First-principles data

compound & space group & system & functional & remark & result \\
\hline
gas-phase reaction InH3(py) → InH3 + pyridine & - & py: pyridine & a collision-limit estimate on r2SCAN-D4//PBE0-D3(BJ) & not checked against measurements & common logarithm of an upper bound on the high-pressure-limit rate constant in s⁻¹ at 200 °C 7.5; common logarithm of an upper bound on the high-pressure-limit rate constant in s⁻¹ at 300 °C 9.1; common logarithm of an upper bound on the high-pressure-limit rate constant in s⁻¹ at 400 °C 10.2 \\
ligand redistribution WH$_2$Br$_3$(g) + SiH$_4$(g) → WH$_3$Br$_2$(g) + SiH$_3$Br(g) & - & - & r2SCAN-D4//ωB97X-D3(BJ) & not checked against measurements; strong spin-orbit coupling is left out & ΔH$_{rxn}$ at 298 K 37.6 kJ/mol \\
hexagonal boron nitride & - & boron antisite on the nitrogen site complexed with a nitrogen antisite on the boron site, at the measured lattice, charge +1, spin 1/2, about Cs symmetry, nucleus: N with 3 B at 1.44 to 1.50 Å, 2.65 Å from the atom with the most spin & DD-PBE0 on HSE06 geometries & - & isotropic ¹⁴N hfcc 2.16 MHz; dipolar hyperfine coupling T of ¹⁴N (A∥ = A$_{iso}$ + 2T) 2.50 MHz; ¹⁴N quadrupole coupling constant e²qQ/h 0.26 MHz; spin density integrated over the atom's Voronoi cell 0.047 electrons \\
antipolar orthorhombic Pbca HfO$_2$ with a neodymium cation fraction of 6.25% and a compensating oxygen-vacancy concentration of 1.56% of O sites & - & epitaxially strained to the (111) plane of the polar phase at +2% biaxial strain, in its own lowest-energy orientation, single Hf$_{30}$Nd$_2$O$_{63}$ SQS & r2SCAN+rVV10 & not checked against measurements & total energy difference with respect to the Pca2_1 ferroelectric film -17.7 meV per formula unit \\
amorphous InGaZnO4 (cooled at 270 K/ps) & - & nearest metal to an H on metal at an O vacancy holding one H (charge -1; with two electrons trapped on metals) & LAK on r2SCAN geometries & such values missed their lab check; a learned potential made the glass; most sites may ionize in a larger cell; some sites aren't minima in HSE06; some sites include a lasting rearrangement of the glass; most sites are probably less stable than at charge +1 & magnitude of the ⁷¹Ga quadrupole coupling constant C_Q, averaged over 14 sites where the metal is Ga 21.7 MHz; absolute ⁷¹Ga C_Q (lowest of 14 sites where that metal is Ga) 7.8 MHz; magnitude of the strongest ⁷¹Ga NMR quadrupolar coupling C_Q among 14 such Ga sites 38.9 MHz; ⁷¹Ga NMR C_Q magnitude spread (1σ, 14 sites where that atom is Ga) 7.5 MHz; mean ⁷¹Ga NQCC magnitude C_Q, averaged over the 4 sites bonded to 4 O and 1 H 18.4 MHz \\
Ru2Si & Pnma & free-standing 0.2 nm thick (010) film, 1 atomic layer & RPBE on rescaled r2SCAN geometries & this method missed its lab check on elements' work functions & work function 4.87 eV \\
W monomer on Ta(110) with a quarter of the first-layer atoms replaced by Cr & - & - & transition-state theory on PBEsol & not checked against measurements; the added element's arrangement is assumed & adatom hop rate per path along the easy diffusion direction at 25 °C 9.6e-21 s⁻¹; adatom hop rate per path along the easy diffusion direction at 100 °C 3e-14 s⁻¹; adatom hop rate per path along the easy diffusion direction at 250 °C 7.7e-07 s⁻¹; adatom hop rate per path along the easy diffusion direction at 400 °C 0.0098 s⁻¹ \\
lone Mg adatom on stepped Pt(111) at the B step (triangular microfacet) & - & - & transition-state theory on r2SCAN+rVV10 with PBEsol's prefactor & this method missed its lab check on barriers; the slab's magnetism may be an artefact & single-path hop rate of a step-attached adatom along the step foot at 25 °C 2.8e+08 s⁻¹; single-path hop rate of a step-attached adatom along the step foot at 100 °C 1.7e+09 s⁻¹; single-path hop rate of a step-attached adatom along the step foot at 250 °C 1.4e+10 s⁻¹; single-path hop rate of a step-attached adatom along the step foot at 400 °C 4.3e+10 s⁻¹ \\
free-standing (-111) slab of monoclinic (P21/c) HfO$_2$ with 5 cation layers & - & 1 HF adsorbed on each surface per 44 Å² cell & PBEsol on r2SCAN+rVV10 geometries & not checked against measurements; sensitive to the arrangement of H & magnitude of the vacuum-level step across the film 0.00 eV \\
YAG (yttrium aluminum garnet) & Ia-3d & barium replacing yttrium, atoms exchanged with reservoirs of the pure elements & rev-vdW-DF2 with HSE06 band edges & not checked against measurements & defect formation energy at mid-gap 4.43 eV; q minimizing the formation energy E$_f$(q) at E$_F$ = E$_g$/2 above the VBM -1 e \\
otherwise H-covered Si(001)-2×1 & - & band of the Si-H stretch of SiH bonded to three Si (one mode per cell) at the reacting site after the step BH3(g) → BH2* + H* (at neighbouring atoms of two dimers in one row (bare Si and bare Si)), 2.4 nm² cell & rev-vdW-DF2 & the product may have lower forms & harmonic vibrational frequency 2110 cm^-1 \\
Ti2AlN & P63/mmc & Cl migration by the interstitial mechanism, in the fastest direction, within the (001) plane & r2SCAN + harmonic transition-state theory & not checked against measurements; one saddle of the network is mostly a move of host atoms, with an assumed prefactor; most of the impurity would be trapped at vacancies, so a measured diffusivity would be lower & log10 of the diffusion coefficient in m²/s at 100 °C -26.3; log10 of the diffusion coefficient in m²/s at 400 °C -17.3; log10 of the diffusion coefficient in m²/s at 800 °C -13.1; diffusion activation energy Q (from the slope of the Arrhenius plot at 400 °C) 1.49 eV; base-10 logarithm of the Arrhenius prefactor for diffusion in m²/s at 400 °C -6.2 \\
N on Si's site near the interface of SiO2 on Si(001) (model 2) & - & 0.8 Å into the a-SiO$_2$ from interface 1 & TASK & one site in one model; one charge is only metastable; includes a wider rearrangement of the stack; its rebonding leaves an atom further out short of a bond; its depth differs with its charge; the same calculation in HSE06 missed its lab check & (+1/0) charge transition level above the Si VBM 1.15 eV \\
wurtzite GaN & P63mc & S on N's site next to a vacancy of Ga, charge +1, spin 3/2, about C3v symmetry, nucleus: Ga with 3 N at 1.92 to 1.93 Å and 1 S at 2.29 Å, 3.32 Å from the atom with the most spin, mean of 3 alike & PBEsol on HSE06 geometries & the ground state is unsure; the isotropic part lacks core polarization & ⁶⁹Ga isotropic hyperfine coupling -1.95 MHz; Ga-69 dipolar hyperfine constant A$_{dip}$ (A∥ = A$_{iso}$ + 2A_dip) 1.28 MHz \\
HCl adsorbed on the Al/Cu-terminated (101) surface of θ-CuAl$_2$ & - & - & optB88-vdW//rev-vdW-DF2 & the same calculation in rev-vdW-DF2 missed its lab check & adsorption energy E$_{ads}$ (negative = bound) -0.28 eV \\
Mo(110)-(2×1)-O with O in threefold hollows at half-monolayer coverage & - & band of the Si-O stretch of O bonded to three Mo and Si (mixed with the symmetric Mo-O stretch of O bonded to three Mo and Si; one mode per cell) at the reacting site after the step SiMe3(NMe2) → SiMe3* + NMe2*, cell covering 1.1 square nanometres & r2SCAN+rVV10 & not checked against measurements; the product may have lower forms & absolute IR intensity A per cell (E-field perpendicular to the surface) 73 km/mol \\
shorted capacitor of wurtzite Al0.67Sc0.33N (0001) on Al(111) and under Ru(0001) & - & 8 cation planes thick, ordered alloy with zigzag chains of the rarer cation, fcc Al and hcp Ru strained to fit the film, abrupt single-domain model, polarized toward the top interface & LDA on r2SCAN+rVV10 geometries & not checked against measurements; an electrode reconstructed & out-of-plane internal field E$_{int}$ in the film (positive if parallel to the polarization) 4.0 MV/cm \\
amorphous oxide of In and Zn in the atomic ratio 1:3 & - & O atom (neighbours Zn at 1.93 Å (which has 4 O), Zn at 1.93 Å (4 O), In at 2.02 Å (4 O)), quenched sample no. 6, free of defects, convolved with a 1 eV broadening function, energies calibrated on the observed peak of ZnO & r2SCAN with a full core hole & such values missed their lab check; a learned potential made the glass & O K-edge absorption threshold (taken at a cross-section of 0.25 Mb) 531.35 eV; center of mass of the O K-edge XAS spectrum between 528 and 548 eV 538.60 eV; X-ray absorption peak energy E$_p$ (O K edge, 1st of 2 peaks) 536.1 eV; O K-edge absorption peak energy (2nd of 2 peaks) 543.3 eV \\
CH$_3$ + O → CH$_2$ + OH reaction with all species adsorbed on Rh(100) & - & - & rev-vdW-DF2 & - & C-H separation at the saddle point for the dissociating bond 1.38 Å; H-O bond length in the transition state (forming bond) 1.23 Å; TS imaginary mode frequency with a frozen slab (absolute value) 1476 cm^-1; net Bader charge of the adsorbate at the transition state -0.76 e; ZPE correction to the forward barrier -0.13 eV \\
a-InGaZnO (In:Ga:Zn = 1:1:2) & - & Ga atom (bonded to 4 O; 3.70 Å from the defect) at an O vacancy with one H 4.8 Å away (charge -1; as H on metal; the missing O was bonded to 1 In and 2 Zn; the metals nearest to the vacant site are In at 1.4 Å, Zn at 2.0 Å, Zn at 2.5 Å, Zn at 3.1 Å and Zn at 3.3 Å) & r²SCAN & not checked against measurements; a learned potential made the glass; metals trap two of the electrons, and in HSE06 such forms are almost never as stable as charge +1; without the cell's charged background, about 0.2 eV higher per unit of positive charge; with the core hole its sign may differ & initial-state gallium 1s core-electron binding energy minus its mean value in the film without defects -0.07 eV; initial-state Ga 1s core-level binding energy shift relative to the same atom in the defect-free structure -0.06 eV \\
C vacancy near the interface of nitrided SiO$_2$ on the polar faces of 4H-SiC & - & 3.2 Å into the 4H-SiC from interface 2, the C face, (000-1), of 4H-SiC against nitrided SiO2, at a site bonded to 4 Si & HISS & one site in one model; includes a wider rearrangement of the stack; the carrier is trapped on other atoms nearby; involves a charge that breaks a bond of the interface's own; not converged with the cell's size; the same calculation in HSE06 missed its lab check & E$_t$ − E$_v$ (+2/+1), 4H-SiC 1.34 eV \\
amorphous SiO2 with 1.4 free OH per nm² & - & reaction Si(Me2amd)* + H(Me2amd)(g) → Si(Me2amd)2* + H* (on O) (Me2amd = N,N'-dimethylacetamidinate) at a top Si atom (originally bonded to 4 O), 1.45 nm² cell & HSE06-D3(BJ)//r2SCAN+rVV10 & not checked against measurements; a state may be metastable; another Si also takes a fifth neighbour, which the equation doesn't show; one patch of a glass that a learned potential made; the site is in a strained three-membered ring; the surface is metastable, as it has a lower form & reaction energy ΔE for taking up the ligand -0.10 eV \\
GaMe3 adsorbed on a free monolayer of MoSe2 & - & intact molecule, surface coverage 0.66 nm^-2 & ωB97M-V//r2SCAN+rVV10 & not checked against measurements & adsorption energy (negative if bound) -0.58 eV \\
α-aluminium oxide & - & carbon replacing oxygen complexed with germanium replacing aluminum, charge +1, spin 1, about C1 symmetry, nucleus: O with 4 Al at 1.86 to 2.00 Å, 2.65 Å from the atom with the most spin & HSE & - & site-projected net spin of p character (PAW sphere) 0.043 electrons \\